Relaxed structures from a DFT study of F on C's site at the threading edge (a-type) dislocation in SiC (P63mc)

They can include metastable forms and reference structures, such as a clean host or a free molecule. Learned potentials proposed many of the starting structures, and made any amorphous part.

The defect in the dipole's cell (C239FSi240, charge +1), relaxed in r2SCAN:
480
Lattice="13.9724 -16.1839 0.0157 16.7774 16.1839 -0.0009 0 0 10.0766" pbc="T T T"
Si 19.75 -5.723 0.013
Si 3.007 -3.274 0.005
Si 8.898 -3.329 0.009
Si 11.844 -3.2 0.008
Si 9.938 -0.521 0.005
Si 26.517 -0.411 0.014
Si 23.384 -0.311 0.033
Si 4.054 2.111 0.011
Si 7.651 2.104 0.023
Si 21.19 5.192 0.008
Si 16.814 13.041 0
Si 4.801 -0.775 0.076
Si 7.105 -0.799 0.11
Si 19.104 -0.278 0.078
C 5.953 -3.479 1.848
C 14.849 -13.967 1.9
C 10.428 -11.256 1.89
C 13.497 -11.277 1.898
C 16.633 -11.309 1.908
C 8.993 -8.605 1.883
C 12.035 -8.609 1.892
C 15.116 -8.589 1.9
C 18.236 -8.552 1.906
C 21.334 -8.52 1.91
C 7.48 -6.016 1.876
C 10.497 -5.967 1.887
C 13.523 -5.909 1.895
C 16.611 -5.843 1.898
C 19.759 -5.693 1.912
C 22.887 -5.711 1.907
C 8.898 -3.362 1.884
C 3.02 -3.273 1.887
C 11.841 -3.226 1.896
C 14.869 -3.171 1.897
C 17.993 -3.051 1.903
C 24.626 -3.072 1.906
C 21.363 -2.814 1.904
C 7.279 -0.753 1.938
C 4.669 -0.688 1.925
C 1.837 -0.496 1.874
C 10.018 -0.541 1.884
C 12.947 -0.458 1.888
C 15.934 -0.405 1.89
C 26.56 -0.418 1.901
C 29.601 -0.448 1.897
C 23.523 -0.324 1.911
C 18.867 -0.153 1.885
C 4.115 2.096 1.897
C 7.514 2.064 1.905
C 10.781 2.219 1.893
C 28.517 2.247 1.893
C 13.885 2.294 1.883
C 25.496 2.303 1.889
C 16.86 2.389 1.873
C 22.564 2.44 1.852
C 19.768 2.512 1.857
C 5.824 4.824 1.893
C 8.981 4.897 1.901
C 12.108 4.978 1.891
C 15.167 5.029 1.882
C 24.184 5.004 1.881
C 18.179 5.074 1.878
C 21.186 5.116 1.879
C 22.722 7.637 1.877
C 10.468 7.689 1.893
C 13.568 7.696 1.887
C 16.62 7.701 1.882
C 19.655 7.678 1.878
C 21.199 10.206 1.874
C 18.178 10.32 1.882
C 12.059 10.389 1.888
C 15.142 10.368 1.885
C 16.82 13.025 1.886
C 13.77 13.057 1.888
Si 21.115 1.3 2.051
Si 13.218 -14.864 2.526
Si 11.925 -12.165 2.524
Si 15.024 -12.183 2.523
Si 10.5 -9.495 2.524
Si 13.566 -9.495 2.526
Si 16.674 -9.487 2.526
Si 19.792 -9.496 2.525
Si 8.997 -6.865 2.522
Si 5.946 -6.825 2.52
Si 12.025 -6.84 2.524
Si 15.09 -6.787 2.525
Si 18.214 -6.694 2.527
Si 21.321 -6.649 2.53
Si 4.447 -4.256 2.514
Si 7.45 -4.297 2.515
Si 10.412 -4.213 2.522
Si 13.399 -4.123 2.524
Si 16.493 -4.036 2.524
Si 26.141 -4.008 2.533
Si 22.952 -3.864 2.539
Si 19.707 -3.792 2.54
Si 5.967 -1.779 2.51
Si 8.713 -1.614 2.521
Si 3.188 -1.51 2.532
Si 11.552 -1.439 2.519
Si 14.526 -1.383 2.514
Si 28.021 -1.352 2.53
Si 17.612 -1.262 2.507
Si 24.948 -1.306 2.535
Si 5.732 0.964 2.468
Si 9.29 1.185 2.504
Si 2.378 1.253 2.504
Si 12.439 1.317 2.511
Si 26.934 1.349 2.523
Si 15.473 1.373 2.504
Si 23.94 1.438 2.506
Si 18.393 1.496 2.472
Si 4.217 3.916 2.5
Si 7.425 3.902 2.5
Si 10.596 4.024 2.509
Si 13.685 4.085 2.512
Si 16.703 4.144 2.507
Si 25.655 4.068 2.519
Si 19.707 4.234 2.504
Si 22.643 4.18 2.501
Si 8.928 6.737 2.515
Si 12.034 6.784 2.516
Si 15.103 6.802 2.516
Si 18.137 6.822 2.515
Si 21.183 6.837 2.52
Si 24.229 6.751 2.518
Si 19.665 9.407 2.519
Si 10.472 9.518 2.517
Si 13.588 9.482 2.517
Si 16.643 9.461 2.518
Si 15.261 12.141 2.518
Si 18.268 12.072 2.52
Si 17.069 14.801 2.515
Si 21.808 -0.978 2.611
C 5.95 -1.867 4.327
C 13.253 -14.869 4.426
C 11.94 -12.174 4.42
C 15.038 -12.187 4.424
C 10.504 -9.507 4.415
C 13.572 -9.503 4.421
C 16.679 -9.491 4.428
C 19.794 -9.51 4.434
C 8.998 -6.877 4.405
C 12.022 -6.854 4.416
C 5.942 -6.834 4.4
C 15.085 -6.795 4.425
C 18.214 -6.704 4.434
C 21.324 -6.665 4.437
C 4.44 -4.284 4.386
C 7.45 -4.329 4.391
C 10.408 -4.24 4.405
C 13.378 -4.138 4.418
C 16.475 -4.047 4.429
C 26.156 -4.006 4.434
C 22.955 -3.893 4.449
C 19.715 -3.801 4.444
C 8.742 -1.692 4.401
C 3.228 -1.532 4.407
C 11.516 -1.466 4.414
C 14.489 -1.404 4.411
C 28.051 -1.359 4.426
C 17.554 -1.303 4.405
C 24.942 -1.291 4.429
C 21.759 -1.091 4.449
C 5.667 1.049 4.414
C 9.268 1.182 4.421
C 2.41 1.256 4.416
C 12.401 1.307 4.416
C 26.953 1.34 4.418
C 15.453 1.36 4.408
C 23.9 1.432 4.404
C 18.447 1.515 4.39
C 4.219 3.925 4.411
C 7.416 3.875 4.414
C 10.584 4.011 4.414
C 13.672 4.069 4.412
C 16.701 4.129 4.407
C 25.659 4.057 4.415
C 22.659 4.216 4.394
C 19.693 4.259 4.394
C 8.923 6.721 4.418
C 12.031 6.772 4.416
C 15.102 6.79 4.411
C 18.131 6.822 4.401
C 21.179 6.837 4.398
C 24.233 6.756 4.404
C 19.662 9.397 4.398
C 10.476 9.503 4.421
C 13.594 9.475 4.414
C 16.648 9.455 4.406
C 15.282 12.133 4.41
C 18.284 12.062 4.4
C 17.112 14.785 4.411
F 21.168 1.882 4.598
Si 14.879 -13.972 5.047
Si 10.447 -11.263 5.046
Si 13.513 -11.284 5.044
Si 16.64 -11.313 5.04
Si 9.003 -8.603 5.043
Si 12.041 -8.617 5.044
Si 15.118 -8.596 5.044
Si 18.237 -8.565 5.045
Si 21.332 -8.536 5.047
Si 7.479 -6.029 5.042
Si 10.494 -5.98 5.043
Si 13.514 -5.919 5.043
Si 16.603 -5.852 5.046
Si 19.757 -5.715 5.044
Si 22.897 -5.735 5.049
Si 5.949 -3.522 5.046
Si 8.889 -3.417 5.048
Si 3.044 -3.285 5.034
Si 11.813 -3.243 5.042
Si 14.839 -3.181 5.042
Si 17.974 -3.067 5.046
Si 4.784 -0.705 5.001
Si 12.892 -0.475 5.046
Si 15.889 -0.413 5.041
Si 23.443 -0.336 5.039
Si 18.855 -0.197 5.031
Si 7.505 2.023 5.038
Si 4.113 2.111 5.022
Si 10.758 2.211 5.037
Si 28.548 2.238 5.048
Si 13.857 2.279 5.039
Si 25.52 2.292 5.05
Si 16.842 2.369 5.046
Si 5.823 4.812 5.03
Si 8.971 4.873 5.027
Si 12.095 4.965 5.033
Si 15.152 5.015 5.037
Si 24.216 5.035 5.042
Si 18.146 5.1 5.04
Si 21.184 5.136 5.043
Si 22.722 7.641 5.041
Si 10.467 7.672 5.033
Si 13.565 7.688 5.036
Si 16.613 7.704 5.037
Si 19.65 7.683 5.039
Si 21.196 10.199 5.039
Si 18.186 10.319 5.036
Si 12.066 10.386 5.036
Si 15.152 10.366 5.036
Si 16.85 13.018 5.036
Si 13.799 13.054 5.035
Si 24.637 -3.069 5.052
Si 21.391 -2.865 5.052
Si 7.255 -1.01 5.094
Si 9.953 -0.56 5.063
Si 1.912 -0.505 5.057
Si 29.654 -0.456 5.054
Si 26.587 -0.429 5.05
Si 19.64 2.624 5.116
Si 22.728 2.574 5.112
C 14.867 -13.968 6.941
C 10.438 -11.251 6.931
C 13.504 -11.273 6.934
C 16.63 -11.305 6.936
C 9.003 -8.582 6.923
C 12.037 -8.6 6.931
C 15.115 -8.587 6.937
C 18.236 -8.569 6.944
C 21.335 -8.536 6.946
C 7.483 -5.999 6.916
C 10.491 -5.948 6.924
C 13.516 -5.9 6.933
C 16.609 -5.847 6.942
C 19.751 -5.727 6.946
C 5.95 -3.499 6.907
C 3.038 -3.283 6.903
C 8.865 -3.349 6.913
C 11.808 -3.22 6.926
C 14.852 -3.168 6.932
C 17.993 -3.07 6.943
C 24.601 -3.06 6.949
C 5.127 -0.784 6.875
C 6.766 -0.806 6.889
C 2.036 -0.51 6.938
C 9.799 -0.547 6.94
C 12.862 -0.468 6.931
C 29.681 -0.454 6.941
C 15.9 -0.418 6.923
C 26.603 -0.423 6.938
C 18.938 -0.318 6.89
C 23.554 -0.335 6.92
C 4.11 2.116 6.925
C 7.588 2.094 6.935
C 10.799 2.231 6.932
C 28.541 2.243 6.935
C 13.884 2.289 6.927
C 25.515 2.297 6.931
C 16.883 2.353 6.922
C 22.625 2.54 6.918
C 19.763 2.565 6.92
C 5.833 4.804 6.932
C 8.998 4.907 6.923
C 12.114 4.986 6.925
C 15.174 5.025 6.923
C 18.169 5.107 6.916
C 24.206 5.051 6.92
C 21.186 5.173 6.904
C 10.471 7.69 6.929
C 13.571 7.702 6.926
C 16.619 7.718 6.919
C 19.649 7.706 6.913
C 22.725 7.669 6.915
C 21.196 10.221 6.912
C 18.183 10.333 6.915
C 12.056 10.399 6.93
C 15.149 10.381 6.923
C 16.848 13.029 6.919
C 13.782 13.064 6.924
C 22.879 -5.72 6.951
C 21.308 -2.854 6.961
Si 4.576 -2.493 7.545
Si 16.526 -13.108 7.569
Si 13.36 -13.05 7.567
Si 11.993 -10.369 7.565
Si 15.084 -10.389 7.565
Si 18.231 -10.424 7.567
Si 8.97 -10.312 7.567
Si 7.491 -7.71 7.563
Si 10.522 -7.702 7.564
Si 13.566 -7.691 7.564
Si 16.66 -7.668 7.565
Si 19.777 -7.599 7.567
Si 22.876 -7.576 7.57
Si 5.956 -5.181 7.563
Si 8.961 -5.093 7.567
Si 11.964 -5.004 7.562
Si 15.018 -4.967 7.563
Si 18.128 -4.884 7.564
Si 24.49 -4.861 7.569
Si 21.309 -4.757 7.571
Si 7.337 -2.542 7.568
Si 10.24 -2.328 7.564
Si 13.249 -2.258 7.561
Si 16.32 -2.205 7.562
Si 26.259 -2.196 7.569
Si 19.504 -2.077 7.564
Si 23.074 -2.085 7.574
Si 3.756 0.342 7.566
Si 8.083 0.34 7.585
Si 0.563 0.445 7.56
Si 11.227 0.453 7.568
Si 14.286 0.507 7.565
Si 25.166 0.528 7.569
Si 28.214 0.475 7.57
Si 17.286 0.581 7.56
Si 22.333 0.823 7.564
Si 20.111 0.861 7.572
Si 5.842 2.933 7.569
Si 9.127 3.098 7.557
Si 12.281 3.193 7.557
Si 15.323 3.25 7.56
Si 27.08 3.17 7.567
Si 24.148 3.328 7.573
Si 18.246 3.383 7.571
Si 21.2 3.494 7.57
Si 7.39 5.784 7.553
Si 10.522 5.868 7.553
Si 13.618 5.916 7.556
Si 16.644 5.97 7.559
Si 19.66 5.998 7.563
Si 22.722 5.963 7.565
Si 21.19 8.513 7.56
Si 12.023 8.6 7.555
Si 15.1 8.611 7.556
Si 18.143 8.593 7.557
Si 19.727 11.159 7.556
Si 13.636 11.284 7.555
Si 16.704 11.262 7.555
Si 18.423 13.901 7.555
Si 15.383 13.957 7.554
C 8.953 -10.312 9.448
C 7.492 -7.7 9.442
C 5.96 -5.153 9.434
C 8.976 -5.077 9.449
C 4.519 -2.48 9.427
C 7.395 -2.502 9.435
C 3.565 0.37 9.434
C 8.28 0.379 9.442
C 11.337 0.477 9.449
C 17.431 0.604 9.432
C 15.369 3.266 9.443
C 24.109 3.325 9.434
C 18.293 3.383 9.43
C 21.204 3.521 9.422
C 13.635 5.926 9.45
C 16.663 5.971 9.444
C 19.667 6.005 9.439
C 22.722 5.969 9.44
C 21.195 8.519 9.44
C 15.102 8.616 9.449
C 18.142 8.596 9.444
C 19.714 11.162 9.445
C 16.689 11.27 9.449
C 18.373 13.912 9.446
C 15.336 13.966 9.449
C 14.437 -15.725 9.459
C 16.495 -13.099 9.472
C 13.321 -13.04 9.462
C 11.976 -10.362 9.457
C 15.072 -10.382 9.466
C 18.23 -10.424 9.473
C 10.521 -7.696 9.452
C 13.566 -7.681 9.461
C 16.663 -7.661 9.467
C 19.776 -7.586 9.475
C 22.878 -7.567 9.475
C 11.979 -4.988 9.457
C 15.035 -4.952 9.461
C 18.14 -4.87 9.467
C 24.48 -4.853 9.469
C 21.309 -4.748 9.481
C 10.292 -2.303 9.453
C 13.3 -2.239 9.458
C 16.371 -2.184 9.463
C 26.214 -2.186 9.469
C 19.555 -2.054 9.482
C 23.032 -2.079 9.476
C 14.38 0.529 9.452
C 28.132 0.487 9.461
C 25.043 0.55 9.463
C 22.051 0.845 9.456
C 20.405 0.872 9.467
C 5.846 2.892 9.466
C 9.161 3.115 9.464
C 12.323 3.21 9.454
C 27.038 3.181 9.453
C 7.392 5.787 9.461
C 10.536 5.88 9.458
C 12.024 8.607 9.453
C 13.621 11.292 9.451
Si 14.821 -13.962 10.086
Si 13.487 -11.265 10.084
Si 16.615 -11.3 10.087
Si 10.424 -11.24 10.083
Si 8.999 -8.572 10.082
Si 12.035 -8.59 10.082
Si 15.112 -8.579 10.083
Si 18.235 -8.562 10.085
Si 21.334 -8.527 10.088
Si 7.483 -5.976 10.081
Si 10.5 -5.939 10.082
Si 13.528 -5.887 10.081
Si 16.618 -5.836 10.081
Si 22.879 -5.717 10.085
Si 5.951 -3.435 10.063
Si 14.886 -3.149 10.082
Si 18.021 -3.052 10.084
Si 24.582 -3.053 10.088
Si 21.309 -2.877 10.086
Si 1.907 -0.498 10.068
Si 12.949 -0.448 10.081
Si 16.001 -0.394 10.083
Si 29.603 -0.444 10.088
Si 10.85 2.244 10.078
Si 13.931 2.303 10.073
Si 25.478 2.308 10.083
Si 28.499 2.252 10.084
Si 16.924 2.363 10.069
Si 22.587 2.536 10.054
Si 19.808 2.567 10.05
Si 5.833 4.804 10.071
Si 9.012 4.921 10.077
Si 12.132 4.998 10.074
Si 15.188 5.039 10.073
Si 18.187 5.115 10.079
Si 24.194 5.055 10.082
Si 10.476 7.699 10.073
Si 13.574 7.712 10.073
Si 16.622 7.725 10.076
Si 19.654 7.721 10.079
Si 22.729 7.682 10.079
Si 21.201 10.243 10.078
Si 18.173 10.339 10.077
Si 12.049 10.407 10.072
Si 15.138 10.389 10.074
Si 13.752 13.074 10.075

The defect in the dipole's cell (C239FSi240, charge +1), relaxed in r2SCAN:
480
Lattice="13.9724 -16.1839 0.0157 16.7774 16.1839 -0.0009 0 0 10.0766" pbc="T T T"
Si 13.495 -11.259 0.012
Si 10.431 -11.242 0.017
Si 8.996 -8.586 0.014
Si 12.035 -8.591 0.01
Si 7.479 -5.995 0.008
Si 10.496 -5.946 0.008
Si 3.015 -3.284 0.009
Si 8.893 -3.34 0.01
Si 24.621 -3.067 0.016
Si 26.603 -0.417 0.026
Si 29.645 -0.444 0.017
Si 4.059 2.117 0.012
Si 7.633 2.109 0.021
Si 25.502 2.309 0.025
Si 28.521 2.256 0.016
Si 24.196 5.034 0.029
Si 21.183 5.139 0.013
Si 22.722 7.649 0.01
Si 19.656 7.698 0.006
Si 21.203 10.225 0.005
Si 18.18 10.326 0.003
Si 16.83 13.035 0.004
Si 13.778 13.068 0.002
Si 4.806 -0.78 0.079
Si 7.103 -0.806 0.112
Si 23.561 -0.352 0.054
Si 18.854 -0.282 0.097
Si 22.583 2.486 0.076
Si 19.745 2.664 0.1
C 16.795 2.411 1.848
C 14.866 -13.963 1.903
C 10.436 -11.258 1.9
C 13.506 -11.273 1.902
C 16.637 -11.299 1.908
C 8.992 -8.615 1.893
C 12.037 -8.61 1.896
C 15.118 -8.58 1.899
C 18.236 -8.536 1.903
C 21.328 -8.505 1.906
C 7.479 -6.029 1.88
C 10.495 -5.974 1.89
C 13.521 -5.905 1.893
C 16.61 -5.829 1.891
C 19.76 -5.671 1.906
C 22.894 -5.704 1.903
C 5.956 -3.486 1.851
C 8.896 -3.373 1.885
C 3.029 -3.28 1.89
C 11.833 -3.227 1.894
C 14.858 -3.162 1.891
C 24.654 -3.075 1.911
C 17.984 -3.031 1.882
C 21.389 -2.808 1.893
C 7.281 -0.759 1.939
C 4.675 -0.688 1.928
C 1.854 -0.497 1.877
C 10.003 -0.542 1.881
C 12.913 -0.45 1.879
C 15.872 -0.387 1.864
C 26.612 -0.419 1.91
C 29.633 -0.448 1.901
C 23.605 -0.323 1.911
C 18.779 -0.119 1.869
C 4.118 2.101 1.898
C 7.495 2.065 1.903
C 10.746 2.223 1.887
C 28.541 2.249 1.901
C 13.836 2.307 1.871
C 25.523 2.301 1.902
C 19.757 2.479 1.918
C 5.818 4.837 1.891
C 8.964 4.907 1.897
C 12.082 4.988 1.885
C 15.137 5.042 1.875
C 24.183 4.991 1.903
C 18.153 5.076 1.869
C 21.184 5.087 1.88
C 22.721 7.617 1.885
C 10.46 7.697 1.889
C 13.558 7.701 1.884
C 16.613 7.7 1.881
C 19.654 7.662 1.883
C 21.202 10.193 1.878
C 18.185 10.31 1.885
C 12.066 10.388 1.887
C 15.149 10.365 1.886
C 16.835 13.02 1.89
C 13.792 13.055 1.892
C 22.55 2.405 1.954
Si 13.239 -14.862 2.533
Si 11.935 -12.163 2.533
Si 15.031 -12.178 2.527
Si 10.503 -9.5 2.532
Si 13.57 -9.492 2.529
Si 16.676 -9.477 2.525
Si 19.788 -9.483 2.523
Si 8.995 -6.877 2.528
Si 5.946 -6.845 2.526
Si 12.024 -6.843 2.526
Si 15.09 -6.779 2.522
Si 18.215 -6.679 2.521
Si 21.324 -6.634 2.524
Si 4.452 -4.268 2.518
Si 7.448 -4.311 2.518
Si 10.408 -4.222 2.522
Si 13.391 -4.123 2.52
Si 16.487 -4.027 2.512
Si 26.164 -4.012 2.536
Si 22.972 -3.86 2.529
Si 19.72 -3.767 2.525
Si 5.97 -1.784 2.512
Si 8.708 -1.626 2.521
Si 3.198 -1.516 2.536
Si 11.529 -1.44 2.515
Si 14.483 -1.376 2.499
Si 28.062 -1.354 2.538
Si 17.536 -1.252 2.464
Si 25.009 -1.309 2.545
Si 5.722 0.97 2.47
Si 9.258 1.181 2.501
Si 2.389 1.253 2.508
Si 12.394 1.326 2.503
Si 15.412 1.394 2.49
Si 23.978 1.44 2.542
Si 26.962 1.352 2.539
Si 18.308 1.532 2.468
Si 4.215 3.924 2.501
Si 7.412 3.909 2.498
Si 10.571 4.031 2.505
Si 13.654 4.099 2.505
Si 25.662 4.063 2.537
Si 16.668 4.165 2.5
Si 19.684 4.247 2.516
Si 22.647 4.157 2.55
Si 8.919 6.748 2.512
Si 24.229 6.732 2.535
Si 12.022 6.793 2.512
Si 15.09 6.812 2.514
Si 18.128 6.821 2.519
Si 21.183 6.811 2.527
Si 19.67 9.392 2.523
Si 10.476 9.523 2.513
Si 13.592 9.483 2.517
Si 16.647 9.457 2.52
Si 15.278 12.136 2.521
Si 18.279 12.062 2.524
Si 17.093 14.797 2.52
Si 21.885 -0.961 2.566
Si 21.115 1.37 2.67
C 5.951 -1.875 4.329
C 17.464 -1.316 4.343
C 13.279 -14.867 4.432
C 11.951 -12.172 4.429
C 15.046 -12.183 4.427
C 10.508 -9.511 4.423
C 13.577 -9.499 4.424
C 16.681 -9.481 4.428
C 19.791 -9.499 4.432
C 5.944 -6.852 4.407
C 8.997 -6.891 4.411
C 12.024 -6.856 4.417
C 15.087 -6.786 4.422
C 18.216 -6.688 4.429
C 21.325 -6.65 4.432
C 4.445 -4.297 4.39
C 7.45 -4.342 4.394
C 10.405 -4.249 4.405
C 13.373 -4.137 4.414
C 16.474 -4.037 4.419
C 26.185 -4.016 4.435
C 22.989 -3.904 4.444
C 19.723 -3.773 4.433
C 8.738 -1.706 4.4
C 3.24 -1.539 4.409
C 11.495 -1.469 4.409
C 14.443 -1.402 4.397
C 28.102 -1.364 4.431
C 25.044 -1.31 4.435
C 22.055 -1.241 4.389
C 5.666 1.054 4.417
C 9.236 1.179 4.419
C 2.423 1.256 4.419
C 12.349 1.314 4.409
C 26.991 1.345 4.434
C 15.364 1.386 4.399
C 23.978 1.423 4.434
C 18.255 1.601 4.367
C 4.218 3.931 4.411
C 7.403 3.88 4.413
C 10.56 4.018 4.41
C 25.669 4.05 4.431
C 13.638 4.084 4.405
C 16.652 4.166 4.398
C 22.648 4.168 4.427
C 19.648 4.313 4.37
C 8.914 6.73 4.415
C 24.231 6.728 4.421
C 12.019 6.78 4.412
C 15.086 6.805 4.407
C 18.114 6.831 4.403
C 21.18 6.815 4.408
C 19.666 9.384 4.401
C 10.481 9.506 4.419
C 13.598 9.477 4.413
C 16.65 9.456 4.407
C 15.3 12.128 4.412
C 18.296 12.053 4.402
C 17.139 14.78 4.415
C 21.037 1.539 4.622
Si 13.52 -11.281 5.049
Si 16.642 -11.306 5.041
Si 12.041 -8.619 5.048
Si 15.119 -8.588 5.044
Si 18.236 -8.553 5.042
Si 21.327 -8.525 5.044
Si 7.477 -6.045 5.046
Si 10.491 -5.991 5.046
Si 13.512 -5.917 5.042
Si 16.602 -5.841 5.04
Si 19.759 -5.702 5.037
Si 22.908 -5.739 5.049
Si 5.951 -3.532 5.048
Si 8.886 -3.429 5.049
Si 3.054 -3.293 5.037
Si 11.804 -3.245 5.039
Si 14.827 -3.175 5.032
Si 17.967 -3.05 5.032
Si 4.79 -0.707 5.003
Si 12.853 -0.465 5.038
Si 15.796 -0.378 5.028
Si 18.522 -0.074 5.005
Si 7.481 2.021 5.035
Si 4.115 2.114 5.023
Si 10.72 2.216 5.031
Si 13.796 2.296 5.03
Si 16.743 2.422 5.036
Si 19.649 2.635 4.992
Si 5.817 4.82 5.029
Si 8.954 4.88 5.023
Si 12.069 4.975 5.028
Si 15.119 5.038 5.03
Si 18.124 5.109 5.038
Si 21.178 5.102 5.05
Si 22.721 7.617 5.049
Si 10.461 7.679 5.03
Si 13.556 7.696 5.034
Si 16.605 7.709 5.037
Si 19.65 7.667 5.041
Si 21.2 10.184 5.043
Si 18.193 10.309 5.038
Si 12.077 10.385 5.037
Si 15.159 10.365 5.037
Si 16.867 13.014 5.039
Si 13.826 13.053 5.038
Si 14.893 -13.97 5.051
Si 10.448 -11.268 5.056
Si 8.998 -8.622 5.052
Si 24.683 -3.071 5.054
Si 21.434 -2.901 5.065
Si 7.257 -1.028 5.098
Si 9.935 -0.561 5.06
Si 1.929 -0.507 5.06
Si 29.688 -0.456 5.06
Si 26.653 -0.425 5.057
Si 23.595 -0.331 5.056
Si 28.57 2.24 5.056
Si 25.534 2.286 5.067
Si 22.589 2.434 5.083
Si 24.196 4.991 5.06
Si 20.408 0.876 6.539
C 18.992 -0.279 6.756
C 14.883 -13.964 6.945
C 10.446 -11.252 6.941
C 13.513 -11.267 6.939
C 16.634 -11.296 6.937
C 9.004 -8.593 6.931
C 12.041 -8.598 6.935
C 15.119 -8.575 6.937
C 18.236 -8.552 6.941
C 21.33 -8.521 6.943
C 7.482 -6.014 6.921
C 10.49 -5.954 6.927
C 13.516 -5.893 6.931
C 16.613 -5.825 6.937
C 19.753 -5.703 6.939
C 5.952 -3.509 6.91
C 8.863 -3.358 6.915
C 3.046 -3.292 6.906
C 11.803 -3.219 6.923
C 14.847 -3.153 6.922
C 24.631 -3.062 6.948
C 17.998 -3.027 6.93
C 5.133 -0.789 6.877
C 6.766 -0.812 6.89
C 2.054 -0.512 6.941
C 9.787 -0.548 6.937
C 12.849 -0.46 6.921
C 29.712 -0.454 6.946
C 15.905 -0.394 6.903
C 26.651 -0.423 6.942
C 23.612 -0.335 6.932
C 4.116 2.12 6.927
C 7.572 2.097 6.933
C 10.773 2.238 6.927
C 28.562 2.248 6.944
C 13.851 2.305 6.918
C 16.845 2.378 6.917
C 22.64 2.528 6.942
C 19.741 2.572 6.852
C 5.828 4.815 6.93
C 8.982 4.917 6.919
C 12.094 4.996 6.92
C 15.151 5.037 6.917
C 24.209 5.031 6.939
C 18.159 5.092 6.919
C 21.18 5.141 6.924
C 22.723 7.646 6.925
C 10.463 7.7 6.926
C 13.564 7.707 6.923
C 16.615 7.714 6.919
C 19.648 7.689 6.917
C 21.198 10.205 6.916
C 18.188 10.322 6.918
C 12.064 10.4 6.93
C 15.156 10.377 6.924
C 16.863 13.024 6.922
C 13.804 13.061 6.926
C 22.883 -5.708 6.95
C 21.326 -2.836 6.963
C 25.534 2.299 6.954
Si 4.58 -2.499 7.548
Si 16.311 -2.184 7.545
Si 19.523 -2.013 7.512
Si 17.294 0.632 7.528
Si 10.506 5.878 7.55
Si 16.533 -13.102 7.571
Si 13.375 -13.045 7.573
Si 11.997 -10.369 7.571
Si 15.089 -10.38 7.566
Si 18.229 -10.411 7.565
Si 8.967 -10.327 7.577
Si 7.487 -7.729 7.569
Si 10.519 -7.71 7.569
Si 13.566 -7.686 7.565
Si 16.661 -7.651 7.562
Si 19.774 -7.581 7.563
Si 22.873 -7.564 7.568
Si 5.956 -5.193 7.567
Si 8.957 -5.104 7.569
Si 11.959 -5.005 7.562
Si 15.015 -4.955 7.557
Si 18.132 -4.854 7.551
Si 24.504 -4.858 7.568
Si 21.315 -4.74 7.569
Si 7.337 -2.551 7.571
Si 10.233 -2.33 7.562
Si 13.237 -2.25 7.554
Si 26.292 -2.192 7.574
Si 23.124 -2.072 7.577
Si 3.767 0.343 7.568
Si 8.072 0.342 7.584
Si 0.587 0.447 7.564
Si 11.206 0.461 7.563
Si 14.261 0.531 7.552
Si 25.223 0.532 7.582
Si 28.252 0.479 7.577
Si 22.388 0.822 7.61
Si 5.836 2.94 7.568
Si 9.105 3.105 7.553
Si 12.25 3.205 7.552
Si 27.093 3.17 7.579
Si 15.29 3.269 7.554
Si 24.141 3.308 7.604
Si 18.258 3.355 7.553
Si 21.184 3.436 7.559
Si 7.38 5.797 7.55
Si 13.6 5.925 7.551
Si 22.717 5.933 7.572
Si 16.636 5.964 7.554
Si 19.659 5.976 7.563
Si 21.19 8.494 7.564
Si 12.02 8.604 7.553
Si 15.1 8.608 7.556
Si 18.145 8.581 7.558
Si 19.733 11.148 7.559
Si 13.648 11.283 7.556
Si 16.714 11.255 7.557
Si 18.436 13.897 7.558
Si 15.404 13.957 7.558
C 7.484 -7.722 9.45
C 5.959 -5.165 9.438
C 4.523 -2.486 9.43
C 7.394 -2.509 9.436
C 16.346 -2.165 9.448
C 19.547 -1.928 9.445
C 3.58 0.373 9.436
C 8.266 0.383 9.44
C 0.494 0.462 9.446
C 11.308 0.484 9.443
C 14.327 0.545 9.436
C 17.34 0.611 9.404
C 22.441 0.841 9.415
C 12.287 3.222 9.447
C 15.323 3.281 9.431
C 18.263 3.375 9.438
C 21.171 3.416 9.44
C 13.613 5.933 9.445
C 22.71 5.928 9.449
C 16.642 5.971 9.438
C 19.663 5.974 9.443
C 21.194 8.5 9.445
C 15.098 8.613 9.448
C 18.144 8.58 9.446
C 19.72 11.151 9.448
C 18.386 13.909 9.449
C 16.506 -13.09 9.474
C 13.34 -13.034 9.468
C 11.983 -10.361 9.463
C 15.078 -10.37 9.468
C 18.23 -10.407 9.472
C 8.954 -10.323 9.461
C 10.518 -7.703 9.457
C 13.566 -7.675 9.461
C 16.665 -7.639 9.463
C 19.774 -7.561 9.47
C 22.872 -7.551 9.472
C 8.971 -5.089 9.452
C 11.974 -4.988 9.457
C 15.03 -4.94 9.456
C 24.495 -4.857 9.468
C 18.147 -4.831 9.454
C 21.313 -4.716 9.475
C 10.283 -2.305 9.452
C 13.285 -2.231 9.452
C 26.248 -2.19 9.474
C 23.087 -2.089 9.478
C 25.169 0.544 9.469
C 28.189 0.49 9.467
C 5.842 2.903 9.466
C 9.138 3.124 9.46
C 27.058 3.182 9.464
C 24.101 3.308 9.483
C 7.382 5.804 9.457
C 10.517 5.892 9.454
C 12.02 8.609 9.451
C 13.632 11.288 9.452
C 16.699 11.262 9.451
C 15.358 13.964 9.453
F 19.926 1.002 9.609
Si 14.837 -13.957 10.09
Si 16.619 -11.289 10.088
Si 15.114 -8.567 10.082
Si 18.234 -8.544 10.082
Si 21.328 -8.51 10.084
Si 13.524 -5.884 10.08
Si 16.618 -5.814 10.074
Si 19.756 -5.696 10.084
Si 22.886 -5.702 10.083
Si 5.952 -3.445 10.066
Si 11.834 -3.201 10.082
Si 14.869 -3.144 10.076
Si 18.008 -3.017 10.063
Si 21.351 -2.838 10.082
Si 1.927 -0.499 10.072
Si 9.918 -0.521 10.08
Si 12.909 -0.44 10.072
Si 15.913 -0.379 10.058
Si 10.817 2.253 10.073
Si 13.886 2.321 10.063
Si 16.863 2.386 10.057
Si 5.827 4.818 10.069
Si 8.995 4.932 10.074
Si 12.108 5.01 10.069
Si 15.161 5.051 10.068
Si 18.16 5.122 10.076
Si 10.468 7.71 10.07
Si 13.566 7.716 10.071
Si 16.617 7.723 10.075
Si 12.059 10.404 10.072
Si 15.146 10.384 10.076
